DD-RSH-CAM with spin-orbit coupling gives CsNa2Be6B5O15 (space group C2, No. 5) a computed band-gap energy of 9.05 eV. r2SCAN+U predicts that the (0001) Mo3ScKO8 surface (space group P63mc, No. 186) (remark: may be polar) has an E_surf of 0.50 J m-2.